{"formula": "FePd3Sb8", "sg": "R-3", "xc": "r2SCAN", "Sb 5p electron count per atom (filled states)": 3.3, "centre of gravity of the occupied Sb 5p states with respect to the Fermi energy [eV]": -3.01}
{"formula": "SrZnGa2Al", "sg": "I-4m2", "xc": "r2SCAN", "unscreened intraband plasma energy [eV]": 4.90, "smallest principal Drude plasma energy ħω_p [eV]": 3.33, "lowest volume plasmon energy Ep [eV]": 12.90, "solar-weighted absorptance of an optically thick sample [%]": 44, "luminous transmittance of a 10 nm thick film [%]": 16, "hyperbolic window width [eV]": 0.00}
{"formula": "Bi3ReO8", "sg": "I213", "xc": "r2SCAN", "E above hull [meV atom⁻¹]": 0.0, "atomisation energy per atom [eV per atom]": 4.63, "D_calc [g/cm3]": 8.05, "DFT+SOC formation energy [eV per atom]": -1.418}
{"formula": "MnPd4PtP", "sg": "P4/mmm", "xc": "r2SCAN", "bulk modulus B0 [GPa]": 182}
{"formula": "La2CoAu", "sg": "Amm2", "xc": "r2SCAN", "ρλ product along the least favorable axis [×10⁻¹⁶ Ω m²]": 18.6}
{"formula": "HgFe2Br6Cl2", "sg": "P-3", "xc": "HSE06", "theoretical smallest valence-to-conduction band separation at the same k-point [eV]": 2.57, "theoretical fundamental gap including spin–orbit effects [eV]": 2.49}
{"formula": "Gd5O4(TeO3)2Br3", "sg": "C2/m", "xc": "r2SCAN", "hole effective mass along [010] [mₑ]": 1.2, "hole mass 5° off [101] [mₑ]": 28, "hole mass 16° off [10−1] [mₑ]": 37}
{"formula": "SrRhCuZn", "sg": "R3m", "xc": "r2SCAN", "elastic shear modulus [GPa]": 27.4, "elastic modulus [GPa]": 71.9, "transverse contraction ratio": 0.31, "D_calc [g/cm3]": 6.32, "bulk modulus [GPa]": 60.5, "A^U": 2.4}
{"formula": "Pt3Cd2Ga", "sg": "R-3m", "xc": "r2SCAN", "hyperbolic window width [eV]": 0.00, "mean imaginary part of the interband dielectric function from 800 to 2500 nm": 31}
{"formula": "Sn3TeSe6", "sg": "P21/m", "xc": "r2SCAN+rVV10", "Fermi-level DOS projected onto Sn 5s orbitals (per eV per Sn atom)": 0.005, "Fermi-level DOS projected onto Sn 5p orbitals (per eV per Sn atom)": 0.001, "Fermi-level DOS projected onto Te 5s orbitals (per eV per Te atom)": 0.00, "Fermi-level DOS projected onto Te 5p orbitals (per eV per Te atom)": 0.002, "Fermi-level DOS projected onto Se 4p orbitals (per eV per Se atom)": 0.006}
{"formula": "CaLuAgS3", "sg": "C2/m", "xc": "r2SCAN", "VBM-referenced center of mass of the occupied S 3p partial DOS [eV]": -3.09}
{"formula": "GdPd2Ga", "sg": "Pnma", "xc": "r2SCAN", "magnetic moment [μB/atom]": 1.83}
{"formula": "Fe4InSb12", "sg": "Im-3", "xc": "r2SCAN", "electronic DOS at the Fermi energy [per eV per atom]": 0.21}
{"formula": "Ba4GeI4", "sg": "C2/m", "xc": "r2SCAN+rVV10 shifted to the HSE06 gap", "principal refractive index at 589 nm (axis close to the bc-plane normal)": 2.01, "nb(589 nm)": 2.16, "n (λ = 589 nm, E at 3° to c)": 2.22}
{"formula": "CsNbO(P2O7)", "sg": "P21/c", "xc": "r2SCAN shifted to the HSE06 gap", "RI at 589 nm (vibration direction 44° from a)": 1.65, "nb(589 nm)": 1.68, "n (λ = 589 nm, E at 34° to c)": 1.69}
{"formula": "silver iodide", "sg": "P63mc", "xc": "r2SCAN+rVV10", "Bader partial charge averaged over Ag sites [e]": 0.31, "Bader partial charge averaged over I sites [e]": -0.31}